Calculated properties

| Formula | Symmetry | System | Functional | Remark | Result |
|---|---|---|---|---|---|
| (100) orthorhombic Ag$_{2}$CuSn surface | Pmn2$_{1}$, #31 | 9.2 Å thick film | LDA | - | density of electronic states g(E) within roughly 0.2 eV on either side of the Fermi level 0.261 states/eV per atom |
| (100) tetragonal In$_{5}$N$_{2}$P$_{2}$As surface | I$\bar{4}$m2, #119 | 5.9 Å thick film | PBEsol | doubtful: the gap is so narrow that the bands may be crossed or inverted | theoretical energy gap 0.05 eV |
| monoclinic ordered HfS$_{0.5}$SeTe$_{0.5}$ | Pm, #6 | 2D sheet, layer number N = 1 | PBE+D3(BJ) | - | heat of formation -1.18 eV atom⁻¹ |
| cubic CoSbS | P2$_{1}$3, #198 | neutral S-on-Sb antisite, 24-site supercell | PBEsol | - | average outward movement of the atoms coordinating the defect site -0.163 Å; largest displacement of a host atom 0.198 Å |
| tetragonal ZrOS | P4/nmm | - | SCAN | - | theoretical width of the largest electronic gap close to E$_{F}$ 1.215 eV; theoretical E$_{LUMO}$ − E$_{HOMO}$ 1.215 eV |
| rhombohedral LaY | R3m, #160 | neutral La vacancy (site 2 of 3), supercell of 24 atoms, under yttrium-rich conditions | PBE | - | defect formation energy 1.89 eV |
| monoclinic NiCu$_{2}$ | C2/m, #12 | - | EAM (force field) | - | average volume per atom 11.6 Å³/atom |
| (010) orthorhombic ordered In$_{0.5}$Ga$_{0.5}$N surface | Pmc2$_{1}$, #26 | 17.7 Å thick film | LDA | doubtful: it includes the strain energy of another functional's geometry | E$_{surf}$ 1.65 J/m2 |